At the SevenNet-0 (machine-learned potential) level, HfSi2C3 in P3m1, trigonal shows a bulk modulus of 197 GPa.